Simulation summary

## monoclinic hafnium(IV) oxide in #14, ($\mathrm{C_{O}}$ + $\mathrm{Ba_{Hf}}$) complex, q = +2, 3-fold coordinated O site, host O–Hf bond lengths 2.04–2.14 Å
r2SCAN results
remark: such values missed their lab check
O 1s binding energy shift relative to defect-free bulk in the initial-state approximation (single atom 2.0 Å from the defect centre): 3.44 eV
O 1s binding energy shift from the defect-free crystal in the initial-state approximation, for one atom 2.6 Å from the defect centre (lower value of 2 site types at this distance): 0.13 eV
initial-state chemical shift of the oxygen 1s binding energy, referenced to the perfect lattice, for the atom with the higher value of 2 distinct kinds lying 2.6 Å from the centre of the defect: 0.75 eV
O 1s binding energy shift from the defect-free crystal in the initial-state approximation, for one atom 2.7 Å from the defect centre (lower value of 2 site types at this distance): 0.18 eV
initial-state chemical shift of the oxygen 1s binding energy, referenced to the perfect lattice, for the atom with the higher value of 2 distinct kinds lying 2.7 Å from the centre of the defect: 0.70 eV
O 1s binding energy shift relative to defect-free bulk in the initial-state approximation (single atom 2.8 Å from the defect centre): 0.44 eV

## HfZrO4 in Pc, Y on Hf's site next to a vacancy of O, polar orthorhombic phase, Hf and Zr in alternate (001) planes, charge -1, on the O site with 2 Hf at 2.12 to 2.24 Å and 2 Zr at 2.15 to 2.26 Å
r2SCAN results
remark: such values missed their lab check
O 1s binding energy shift relative to defect-free bulk in the initial-state approximation (single atom 3.2 Å from the defect centre): -0.13 eV
O 1s binding energy shift from the defect-free crystal in the initial-state approximation, for one atom 3.3 Å from the defect centre (lower value of 2 site types at this distance): -0.35 eV
initial-state chemical shift of the oxygen 1s binding energy, referenced to the perfect lattice, for the atom with the higher value of 2 distinct kinds lying 3.3 Å from the centre of the defect: -0.03 eV
initial-state O 1s core-level binding-energy shift relative to the perfect crystal, averaged over 2 atoms 3.4 Å from the defect center: -0.04 eV

## alpha-Al2O3 in R-3c, Mg on Al's site next to Zr on Al's site, charge 0
r2SCAN results
remark: such values missed their lab check
O 1s binding energy shift from the defect-free crystal in the initial-state approximation, for one atom 1.4 Å from the defect centre (lower value of 2 site types at this distance): -0.11 eV
initial-state chemical shift of the oxygen 1s binding energy, referenced to the perfect lattice, for the atom with the higher value of 2 distinct kinds lying 1.4 Å from the centre of the defect: 0.17 eV
O 1s binding energy shift relative to defect-free bulk in the initial-state approximation (single atom 2.3 Å from the defect centre): -0.34 eV
O 1s binding energy shift relative to defect-free bulk in the initial-state approximation (single atom 2.4 Å from the defect centre): 0.26 eV
O 1s binding energy shift relative to defect-free bulk in the initial-state approximation (single atom 2.5 Å from the defect centre): -0.61 eV
O 1s binding energy shift relative to defect-free bulk in the initial-state approximation (single atom 2.7 Å from the defect centre): 0.53 eV